Calculations on cubic LiPt2 (Fd-3m) (structure optimized with r2SCAN) with DFT-HSE06 yield a vF (Fermi-surface average) of 9.79 ×10⁵ m/s.
With DD-r²SCAN, we obtain for oxygen at the nitrogen position in beta-Si3N4 (at the N site with 3 Si neighbors (average distance 1.73 Å), spin moment 0 μB in the +1 charge state and 1 μB in the 0 charge state) (remark: one charge is never the lowest (negative U); one vibration describes it poorly; from an extrapolated curve; such values missed their lab check) a SHR in charge state 0, from the geometry of charge state +1 of 72.
With rev-vdW-DF2//r²SCAN+rVV10, we obtain for the reaction O-H* + SiMe3(NEt2) → O-SiMe3* + HNEt2 (first ligand exchange) on hydroxylated α-Al2O3(0001), with 15.3 bridging OH per nm² (1.37 nm² cell) (remark: not checked against measurements) an E_ads before reaction (negative = bound) of -0.70 eV, an overall reaction energy, from separated reactants to separated products of -0.46 eV, a reaction energy from separated reactants to separated products, best site found of -0.55 eV, a reaction energy ΔE, separated reactants → adsorbed products (before desorption) of -0.88 eV and a desorption energy of the gas-phase product of 0.42 eV.
With HSE06 on r²SCAN geometries, we obtain for an O atom (bonded to 2 Ga and 1 Zn; 3.15 Å from the defect) at an O vacancy (charge 0; the missing O was bonded to 1 In and 2 Zn; nearest metals Zn at 1.7 Å, Zn at 1.7 Å, In at 2.5 Å, Ga at 3.6 Å and Zn at 3.6 Å) in non-crystalline InGaZnO4 formed by cooling at 270 kelvin per picosecond (remark: such values missed their lab check; a learned potential made the glass) a ¹⁷O quadrupolar coupling constant C_Q of 5.15 MHz.
Calculations on an O atom (bonded to 2 Ga and 1 Zn; 1.96 Å from the defect) at interstitial H (charge +1; as a hydroxyl; nearest metals Ga at 2.4 Å, Ga at 2.7 Å, In at 2.7 Å, Zn at 2.8 Å and Ga at 2.9 Å) in amorphous phase of In-Ga-Zn-O with 2:3:1 cation stoichiometry with LAK on r²SCAN geometries (remark: such values missed their lab check; a learned potential made the glass) yield a ¹⁷O quadrupolar coupling constant C_Q of 4.13 MHz.
With HSE06 ΔSCF on r²SCAN+rVV10 geometries, we obtain for a Cl atom (bonded to Al; accepting an H bond from O) of intact adsorbed AlCl on α-cristobalite SiO2(101) with 4.9 Q³ silanols/nm² (θ = 0.61 nm⁻²) (remark: not checked against measurements; at best metastable, as a reacted form is lower) a core-level Cl 2p3/2 binding-energy shift (relative to Cl bonded to Al in gaseous aluminium monochloride) of -1.30 eV.
With LAK on r²SCAN geometries, we obtain for an In atom (neighbours O at 2.14, 2.19, 2.20, 2.22, 2.31 and 2.34 Å; nearest metal In at 3.30 Å; 4.3 Å from the defect) at an O vacancy (charge +1; the missing O was bonded to 3 In and 1 Zn; nearest metals In at 1.9 Å, Zn at 2.2 Å, In at 2.3 Å, In at 2.4 Å and Ga at 3.3 Å) in amorphous In-Ga-Zn oxide (In:Ga:Zn = 2:1:1) (remark: a learned potential made the glass; this form is never the stable one in HSE06) an integrated s spin density within the atom's PAW sphere of 0.003 electrons, a p spin population ρp inside the atom's PAW sphere of 0.003 electrons and a d spin density integrated over the atom's PAW sphere of 0.001 electrons.
Calculations on HfCl4 on the fluorinated β-Ga2O3(010) surface carrying 2.9 terminal and 8.7 bridging F atoms per nm² (coverage 0.73 per nm², reacted: split into HfCl3 (on F and Ga) and Cl (on Ga), 1 Hf-Cl bond opened) with r²SCAN+rVV10 (remark: not checked against measurements; the surface is metastable, as it has a lower form; other products may be lower) yield an E_ads for reactive adsorption from the gas phase (negative if exothermic) of -2.49 eV.
Calculations on an In atom (bonded to 6 O; 3.63 Å from the defect) at an O vacancy holding two H (charge +2; as one H on metal and a hydroxyl; the missing O was bonded to 2 In and 2 Zn; nearest metals Zn at 1.9 Å, In at 2.0 Å, In at 2.3 Å, Zn at 3.0 Å and Zn at 3.5 Å) in amorphous In-Zn oxide (In:Zn = 1:2) with DFT-r2SCAN (remark: such values missed their lab check, which had only other elements; a learned potential made the glass) yield a C_Q(¹¹⁵In) of -169 MHz and an electric-field-gradient (EFG) asymmetry η of 0.62.
Calculations on a Ga atom (bonded to 4 O; 3.54 Å from the defect) at an O vacancy holding two H (charge 0; as two H on metals; the missing O was bonded to 1 Ga and 3 Zn; nearest metals Zn at 2.0 Å, Zn at 2.1 Å, Ga at 2.6 Å, Zn at 2.8 Å and Zn at 3.3 Å) in amorphous phase of In-Ga-Zn-O with 1:3:6 cation stoichiometry with LAK on r²SCAN geometries (remark: such values missed their lab check; a learned potential made the glass) yield a NQCC C_Q for Ga-71 of 15.7 MHz.
Calculations on the gas-phase reaction HfCp2Cl2 + Si(OH)(NH2)3 → Hf(OSi(NH2)3)Cp2Cl + HCl (second reactant: a molecular model of a silanol on nitride; surface modeled: silicon nitride) with ωB97M-V//ωB97X-D3(BJ) yield an Eckart tunnelling correction κ for the highest-energy TS at 100 °C of 1, an Eckart tunnelling correction κ for the highest-energy TS at 200 °C of 1, an Eckart tunnelling correction κ for the highest-energy TS at 300 °C of 1 and an Eckart tunnelling correction κ for the highest-energy TS at 400 °C of 1.
With ωB97M-V without VV10//ωB97X-D3(BJ), we obtain for gaseous MoCl2(OEt) (name: dichloro(ethoxo)molybdenum) (remark: not checked against measurements) a rotationally averaged electronic polarisability in the static limit of 14.6 Å³.
With harmonic transition-state theory on RPBE//rev-vdW-DF2, we obtain for the elementary step CH3CHI* + * → CH2CHI* + H* on Ru(0001) (remark: a reactant or product has no intact minimum; further bonds break past the saddle) a log10 of the forward rate coefficient in s⁻¹ at 200 °C of 13.0, a log10 of the forward rate coefficient in s⁻¹ at 300 °C of 13.1 and a log10 of the forward rate coefficient in s⁻¹ at 400 °C of 13.1.
Calculations on the [1-10]-axis Σ11 (332) symmetric tilt CSL boundary with boron solute atoms in body-centred cubic molybdenum (interstitial solute, N/A = 1.07 nm⁻²) with LAK + Landauer transport (remark: the same calculation in r2SCAN missed its lab check on pure metals' clean boundaries; may not be converged) yield an added area-specific resistance vs. the undoped boundary of -0.010 fΩ m², a resistance-area product of 0.947 fΩ m², an average reflection probability R of 52.3 % and a Landauer G/A of 0.5523 ×10¹⁵ S/m².
Calculations on tetragonal (P42/nmc) HfO2 with Ba on 3.12% of the cation sites and compensating vacancies on 1.56% of the O sites (clamped to the polar phase's (111) plane at -3% biaxial strain, in its own lowest orientation, one quasi-random Hf31BaO63 cell) with r²SCAN+rVV10 (remark: this method missed its lab check; the tetragonal cell is distorted, and is tetragonal only on average) yield an energy relative to the polar orthorhombic Pca2_1 film of 14.5 meV per formula unit.
Calculations on a free-standing (101) film of 6 cation layers cut from rutile (P42/mnm) TiO2 (2×1 cell, with 7 H2O taken up on each face per 50 Å² cell) with r²SCAN+rVV10 (remark: not checked against measurements; some molecules are loosely bound and turn easily; sensitive to the arrangement of H) yield a cation Bader charge averaged over cation layer 1 (layer 1 at the face with the higher vacuum level) of 2.35 e, a cation Bader charge averaged over cation layer 2 (layer 1 at the face with the higher vacuum level) of 2.36 e, a cation Bader charge averaged over cation layer 3 (layer 1 at the face with the higher vacuum level) of 2.37 e, a cation Bader charge averaged over cation layer 4 (layer 1 at the face with the higher vacuum level) of 2.37 e, a cation Bader charge averaged over cation layer 5 (layer 1 at the face with the higher vacuum level) of 2.37 e and a cation Bader charge averaged over cation layer 6 (layer 1 at the face with the higher vacuum level) of 2.36 e.
Calculations on the gas-phase reaction Ag(NEt2) → Ag(NHEt) + C2H4 with transition-state theory on ωB97M-V//PBE0-D3(BJ) (remark: not checked against measurements; the program warned about an electronic state) yield a lg(k∞/s⁻¹) at T = 200 °C of -11.6, a lg(k∞/s⁻¹) at T = 300 °C of -7.2 and a lg(k∞/s⁻¹) at T = 400 °C of -4.1.
Calculations on an O atom (bonded to 3 In; 2.98 Å from the defect) at an O vacancy holding two H (charge +2; as one H on metal and a hydroxyl; the missing O was bonded to 4 In; nearest metals In at 2.0 Å, In at 2.1 Å, In at 2.7 Å, In at 2.8 Å and In at 3.8 Å) in amorphous In2O3 with HSE06 on r²SCAN geometries (remark: such values missed their lab check; a learned potential made the glass) yield a ¹⁷O quadrupolar coupling constant C_Q of 5.51 MHz.
With HSE06-D3(BJ)//r²SCAN+rVV10, we obtain for the etch reaction ZrF4(s) + NH3(g) → ZrF4(NH3)(g) of bulk ZrF4 (C2/c) (remark: only r2SCAN+rVV10 has a lab check's verdict) an overall reaction energy per atom removed of 1.29 eV.
Calculations on an In atom (bonded to 5 O at 2.03 to 2.25 Å) in amorphous phase of In-Ga-Zn-O with 3:1:2 cation stoichiometry (non-defective cell, melt-quench realization 6) with HSE06 on r²SCAN geometries (remark: such values missed their lab check, which had only other elements; a learned potential made the glass) yield a C_Q(¹¹⁵In) of 131 MHz.
With ωB97M-V//ωB97X-D3(BJ), we obtain for gaseous ScCl3(OH2) (name: aquatrichloroscandium) a cation relaxation energy (E_relaxed − E_neutral geometry) of -0.92 eV and an energy of the optimised anion relative to the vertically formed anion of -0.67 eV.
With transition-state theory on PBE0-D3(BJ) on r²SCAN+rVV10 geometries, we obtain for one NH3 molecule in fluorosilicate glass (SiOF) with 7 atomic percent fluorine (model composition Si36F8O68) (remark: not checked against measurements; the glass is a bond-switching model; uncertain by an order of magnitude or more; a real film may be far more permeable; in some cells a lower path may be missing) a log10 of the permeation coefficient in mol/(m·s·Pa) (low-pressure limit, 200 °C, median of 5 cells) of -19.9, a log10 of the permeation coefficient in mol/(m·s·Pa) (low-pressure limit, 400 °C, median of 5 cells) of -18.6 and a log10 of the permeation coefficient in mol/(m·s·Pa) (low-pressure limit, 900 °C, median of 5 cells) of -17.2.
Calculations on the gas-phase protolysis PtCl2(CO)2 + CH3OH → Pt(CH3O)Cl(CO)2 + HCl with PBE0-D3(BJ) on a saddle from the learned potential OrbMol-v2 (remark: not checked against measurements; DFT didn't confirm this saddle) yield a TS electronic energy relative to the isolated reactants (singlet surface, step 2 of 2) of 74.0 kJ/mol.
Calculations on the reaction Si-N + HF → Si-F + H-N of one molecule with one Si-N bond in silicon-rich hydrogenated amorphous silicon nitride (SiN:H) with 13% H (modelled as Si52N56H16) (at one 1.75 Å bond picked as typical, with the attacked Si bonded to 4 N, and the leaving N to 3 Si at angles of 118° and 127° to the bond, at the transition state) with r²SCAN+rVV10 (remark: the glass is a bond-switching model; the attacked bond doesn't fully break; a higher saddle may lie on the way) yield an imaginary vibrational frequency with the remaining glass atoms frozen of 169 cm-1, a d(Si–N) between the attacked and leaving atoms of 1.88 Å, a Si–F distance (attacked atom to the molecule's F) of 2.17 Å, a d(F_molecule–H_transferred) of 1.47 Å and a r(leaving N···transferred H) of 1.08 Å.
Calculations on monoclinic Pt5Se4 (P21/c) (DFT-r2SCAN optimised structure, b0 < a0 < c0) with r²SCAN + SOC + Boltzmann transport with a constant mean free path (remark: the same calculation in r2SCAN missed its lab check) yield a direction-averaged ordinary low-field Hall coefficient RH at 295 K (negative for electrons) of 0.978 ×10⁻¹⁰ m³/C.
Calculations on the recoil ejection of SiF from the surface of HF/Si(100) at a coverage of 0.8 HF per nm² (starting from the clean p(2×2) buckled-dimer surface) (recoil: 8.317 eV to whole SiF, direction: outward normal, Si-Si bonds to surface: 3, depth of group's Si below highest atom: 1.49 Å, cell: 1.18 nm², temperature: 0 K, one trajectory) with r²SCAN molecular dynamics yield a Δz of SiF at 103.3 fs of 3.52 Å, a Δz of SiF at 130.3 fs of 4.02 Å and a Δz of SiF at 161.8 fs of 4.52 Å.
Calculations on Rh(111) with adsorbed HCl with optB88-vdW//rev-vdW-DF2 (remark: the same calculation in rev-vdW-DF2 missed its lab check on binding energies) yield a ΔG of adsorption at 200 °C and a pressure of 10 Pa, harmonic adsorbate model of 0.59 eV, a ΔG of adsorption at 300 °C and a pressure of 10 Pa, harmonic adsorbate model of 0.78 eV and a ΔG of adsorption at 400 °C and a pressure of 10 Pa, harmonic adsorbate model of 0.96 eV.
Calculations on the gas-phase dissociative electron attachment e⁻ + SbCl2(OMe) → SbCl2⁻ + OCH3 with CCSD(T)//ωB97X-D3(BJ) (remark: not checked against measurements; a ground state's spin is unsure) yield a thermochemical threshold at 0 K of 1.33 eV.
Calculations on the gas-phase ion-pair formation e⁻ + WSCl4 → WCl4⁺ + S⁻ + e⁻ with r²SCAN-D4//ωB97X-D3(BJ) (remark: not checked against measurements) yield a thermochemical threshold at 0 K of 10.10 eV.
Calculations on rhombohedral La2Ir7 (R-3m) (structure optimized with r2SCAN) with r²SCAN + Boltzmann transport with a constant mean free path (remark: this method missed its lab check) yield a Hall carrier density at 295 K from the absolute value of the average Hall coefficient of 2.86 ×10²² cm⁻³ and a Hall mobility per nm of mean free path at 295 K of 1.37 cm²/(V s).
Calculations on an antiparallel bilayer of HfS2 on GaS midway between AbbA BaC and AbbA CbA stacking (site order bottom to top, uppercase = anion, coherently strained layers) with rev-vdW-DF2 (remark: not checked against measurements; sensitive to the choice of valence shells) yield a sliding energy relative to the AbbA BaC registry of 5.75 meV per unit cell and a van der Waals gap (distance between facing atomic planes) of 3.156 Å.
With r²SCAN molecular dynamics, we obtain for one impact of a neutral 25 eV Ar atom on bare Ge(100), with buckled dimers (p(2×2)) (incident along the normal, on a line that passes 0.78 Å from Ge 3.0 Å below the top and 1.28 Å from Ge 4.4 Å below the top, slab at 0 K) (remark: not checked against measurements; a longer run might end differently; one trajectory, not a mean) a number of ruptured substrate bonds in the final configuration of 0.00.